Calculated properties

* TiSi4C5 (P3m1, No. 156): DFT (r2SCAN) theoretical direct band gap 1.780 eV